- rhombohedral ScIn2GaN4 [R-3m]: AM05 hole effective mass m_h* harmonically averaged over directions 0.451 m_0
- La2Te2BrCl [P21/c], 2 + 2 superlattice: PBEsol hole effective mass m_h* harmonically averaged over directions 0.553 m_0
- tetragonal MgZnTe2 [P-4m2]: PBE hole effective mass m_h* harmonically averaged over directions 0.293 m_0
- orthorhombic InGaAl4P2As4 [Pmm2], 2/2 SL: LDA hole effective mass m_h* harmonically averaged over directions 0.191 m_0
- monoclinic ZnSiO3 [C2/m]: PBE (remark: doubtful) hole effective mass m_h* harmonically averaged over directions 1.157 m_0
- cubic BaSrHfSnO6 [F-43m], 1/1 SL: MS2 (remark: doubtful) hole effective mass m_h* harmonically averaged over directions 1.187 m_0
- BaSrTi2O6 [P4mm], 2 + 2 superlattice: PBE hole effective mass m_h* harmonically averaged over directions 1.355 m_0
- tetragonal RbNbO3 [P4mm]: PBE (remark: doubtful) hole effective mass m_h* harmonically averaged over directions 1.655 m_0
- In3Ga3P5As [Cm], 1 + 1 superlattice: PBEsol hole effective mass m_h* harmonically averaged over directions 0.134 m_0
- monoclinic Cd2SeSO8 [C2/m], 2/2 SL: PBE hole effective mass m_h* harmonically averaged over directions 1.892 m_0
- trigonal Zn2SeTe [P3m1]: r²SCAN hole effective mass m_h* harmonically averaged over directions 0.280 m_0
- monoclinic Mg2CdZnSe2S2 [Cm], 4/4 SL: GLLB-SC hole effective mass m_h* harmonically averaged over directions 0.672 m_0